crystal, symmetry, functional, result
tetragonal ZnAl2GeN4, "I-42m, tetragonal", r2SCAN+rVV10, density ρ 4.76 g/cm³; decomposition energy (negative if stable) 9 meV atom⁻¹; E_coh 5.07 eV per atom
cubic perovskite BaMoO3, Pm-3m, "r2SCAN, for the best-conducting or the mean polarisation", energy ħω_pl of the lowest plasma resonance (highest-conductivity or mean polarisation) 2.33 eV